First-principles data

r2SCAN+rVV10 gives the etch step (*Si)3Si• + NF3(g) → (*Si)3SiF + NF2(g) (the dangling bond taking F from NF3) on Si(111) with one F bonded to every outermost Si atom (1.15 nm² surface cell) (remark: this method missed its lab check on barriers; semilocal DFT tends to lower or remove radicals' barriers) an activation barrier (from the adsorbed state) of 0.14 eV, a transition-state energy (relative to the separated reactants) of -0.08 eV, a reverse barrier (from the adsorbed products) of 3.21 eV and an overall barrier (largest rise from any state to a later one, desorption included) of 0.14 eV.